MoN2 in P63/mmc was studied in DFT-r2SCAN (remark: without LO-TO splitting), where its ω_max(Γ) equals 1124 cm^-1.